Simulation summary

hexagonal Pd3La7 (P6_3mc) by DFT-r2SCAN => rms displacement along one axis at 0 K (La) 0.044 Å, rms displacement along one axis at 0 K (Pd) 0.048 Å
hexagonal Sn3Zr5B (P6_3/mcm) by DFT-r2SCAN => rms displacement along one axis at 0 K (Zr) 0.036 Å, rms displacement along one axis at 0 K (Sn) 0.035 Å, rms displacement along one axis at 0 K (B) 0.061 Å
huntite-type DyAl3B4O12 by DFT-r2SCAN => rms displacement along one axis at 0 K (Dy) 0.032 Å, rms displacement along one axis at 0 K (Al) 0.042 Å, rms displacement along one axis at 0 K (B) 0.049 Å, rms displacement along one axis at 0 K (O) 0.052 Å
tetragonal MoAlInO6 (P4_2nm) by DFT-r2SCAN => rms displacement along one axis at 0 K (In) 0.033 Å, rms displacement along one axis at 0 K (Al) 0.045 Å, rms displacement along one axis at 0 K (Mo) 0.030 Å, rms displacement along one axis at 0 K (O) 0.053 Å
yavapaiite-type BaGeP2O8 (C2/m) by DFT-r2SCAN => rms displacement along one axis at 0 K (Ba) 0.039 Å, rms displacement along one axis at 0 K (Ge) 0.034 Å, rms displacement along one axis at 0 K (P) 0.038 Å, rms displacement along one axis at 0 K (O) 0.057 Å
calcite-type VBO3 (R-3c) by r²SCAN+U => rms displacement along one axis at 0 K (V) 0.036 Å, rms displacement along one axis at 0 K (B) 0.050 Å, rms displacement along one axis at 0 K (O) 0.051 Å
double perovskite RuLa2LiO6 by DFT-r2SCAN => rms displacement along one axis at 0 K (Li) 0.087 Å, rms displacement along one axis at 0 K (La) 0.035 Å, rms displacement along one axis at 0 K (Ru) 0.031 Å, rms displacement along one axis at 0 K (O) 0.058 Å
tetragonal PdDy2BaO5 (P4/mbm) by DFT-r2SCAN => rms displacement along one axis at 0 K (Ba) 0.036 Å, rms displacement along one axis at 0 K (Dy) 0.030 Å, rms displacement along one axis at 0 K (Pd) 0.031 Å, rms displacement along one axis at 0 K (O) 0.059 Å
monoclinic KHoC2O6 (C2/c) by DFT-r2SCAN => rms displacement along one axis at 0 K (K) 0.062 Å, rms displacement along one axis at 0 K (Ho) 0.032 Å, rms displacement along one axis at 0 K (C) 0.053 Å, rms displacement along one axis at 0 K (O) 0.067 Å
monoclinic Al2Si2O7 (C2/c) by DFT-r2SCAN => rms displacement along one axis at 0 K (Al) 0.042 Å, rms displacement along one axis at 0 K (Si) 0.039 Å, rms displacement along one axis at 0 K (O) 0.053 Å
tetragonal Zn5TeSe4 (I-4m2) by DFT-r2SCAN => rms displacement along one axis at 0 K (Zn) 0.049 Å, rms displacement along one axis at 0 K (Te) 0.038 Å, rms displacement along one axis at 0 K (Se) 0.042 Å
orthorhombic LaPO4 (Cmcm) by DFT-r2SCAN => rms displacement along one axis at 0 K (La) 0.033 Å, rms displacement along one axis at 0 K (P) 0.041 Å, rms displacement along one axis at 0 K (O) 0.061 Å
monoclinic Zn2GeF8 (C2/m) by DFT-r2SCAN => rms displacement along one axis at 0 K (Zn) 0.044 Å, rms displacement along one axis at 0 K (Ge) 0.036 Å, rms displacement along one axis at 0 K (F) 0.062 Å
monoclinic Bi2AcK3S6 (C2/m) by r²SCAN+rVV10 => rms displacement along one axis at 0 K (K) 0.062 Å, rms displacement along one axis at 0 K (Bi) 0.037 Å, rms displacement along one axis at 0 K (Ac) 0.034 Å, rms displacement along one axis at 0 K (S) 0.056 Å
orthorhombic LuSBr (Pmmn) by r²SCAN+rVV10 => rms displacement along one axis at 0 K (Lu) 0.035 Å, rms displacement along one axis at 0 K (S) 0.050 Å, rms displacement along one axis at 0 K (Br) 0.051 Å
orthorhombic AlLaBa2Te5 (Cmc2_1) by r²SCAN+rVV10 => rms displacement along one axis at 0 K (Ba) 0.043 Å, rms displacement along one axis at 0 K (La) 0.039 Å, rms displacement along one axis at 0 K (Al) 0.057 Å, rms displacement along one axis at 0 K (Te) 0.042 Å
rhombohedral AlNiBi2O6 (R3) by r²SCAN+U => rms displacement along one axis at 0 K (Bi) 0.030 Å, rms displacement along one axis at 0 K (Ni) 0.038 Å, rms displacement along one axis at 0 K (Al) 0.044 Å, rms displacement along one axis at 0 K (O) 0.056 Å
triclinic MgFeVP4O14 (P1) by r²SCAN+U => rms displacement along one axis at 0 K (Mg) 0.054 Å, rms displacement along one axis at 0 K (Fe) 0.040 Å, rms displacement along one axis at 0 K (V) 0.039 Å, rms displacement along one axis at 0 K (P) 0.040 Å, rms displacement along one axis at 0 K (O) 0.059 Å
tetragonal SnMg2SiP4 (I-4) by DFT-r2SCAN => rms displacement along one axis at 0 K (Mg) 0.060 Å, rms displacement along one axis at 0 K (Sn) 0.038 Å, rms displacement along one axis at 0 K (Si) 0.049 Å, rms displacement along one axis at 0 K (P) 0.051 Å
orthorhombic GaScZnO4 (Imma) by DFT-r2SCAN => rms displacement along one axis at 0 K (Zn) 0.041 Å, rms displacement along one axis at 0 K (Sc) 0.041 Å, rms displacement along one axis at 0 K (Ga) 0.037 Å, rms displacement along one axis at 0 K (O) 0.052 Å
Heusler InPd2Lu by DFT-r2SCAN => rms displacement along one axis at 0 K (Lu) 0.034 Å, rms displacement along one axis at 0 K (Pd) 0.044 Å, rms displacement along one axis at 0 K (In) 0.038 Å
orthorhombic MnLa2O2Se2 (Cmc2_1) by DFT-r2SCAN => rms displacement along one axis at 0 K (La) 0.034 Å, rms displacement along one axis at 0 K (Mn) 0.053 Å, rms displacement along one axis at 0 K (O) 0.057 Å, rms displacement along one axis at 0 K (Se) 0.045 Å
trigonal Eu2H3Cl (P-3m1) by DFT-r2SCAN => rms displacement along one axis at 0 K (Eu) 0.038 Å, rms displacement along one axis at 0 K (H) 0.146 Å, rms displacement along one axis at 0 K (Cl) 0.059 Å
GaS (P-6m2) by r²SCAN+rVV10 => rms displacement along one axis at 0 K (Ga) 0.045 Å, rms displacement along one axis at 0 K (S) 0.051 Å
CdAs2 (Pna21) by r²SCAN+rVV10 => rms displacement along one axis at 0 K (Cd) 0.046 Å, rms displacement along one axis at 0 K (As) 0.044 Å
β-WLa2O6 by DFT-r2SCAN => rms displacement along one axis at 0 K (La) 0.035 Å, rms displacement along one axis at 0 K (W) 0.028 Å, rms displacement along one axis at 0 K (O) 0.059 Å
Ca2FeNbO6 (P21/c) by r²SCAN+U => rms displacement along one axis at 0 K (Ca) 0.049 Å, rms displacement along one axis at 0 K (Fe) 0.039 Å, rms displacement along one axis at 0 K (Nb) 0.031 Å, rms displacement along one axis at 0 K (O) 0.057 Å
orthorhombic HfO2 (Pmn2_1) by DFT-r2SCAN => rms displacement along one axis at 0 K (Hf) 0.027 Å, rms displacement along one axis at 0 K (O) 0.052 Å
perovskite CaZrS3 (Pnma) by DFT-r2SCAN => rms displacement along one axis at 0 K (Ca) 0.057 Å, rms displacement along one axis at 0 K (Zr) 0.040 Å, rms displacement along one axis at 0 K (S) 0.054 Å
orthorhombic RhTaGe (Pnma) by DFT-r2SCAN => rms displacement along one axis at 0 K (Ta) 0.030 Å, rms displacement along one axis at 0 K (Rh) 0.033 Å, rms displacement along one axis at 0 K (Ge) 0.035 Å
hexagonal AuCN (P6mm) by r²SCAN+rVV10 => rms displacement along one axis at 0 K (Au) 0.040 Å, rms displacement along one axis at 0 K (C) 0.065 Å, rms displacement along one axis at 0 K (N) 0.068 Å
tetragonal ZnAg2GeTe4 (I-4) by r²SCAN+rVV10 => rms displacement along one axis at 0 K (Ag) 0.053 Å, rms displacement along one axis at 0 K (Zn) 0.052 Å, rms displacement along one axis at 0 K (Ge) 0.044 Å, rms displacement along one axis at 0 K (Te) 0.042 Å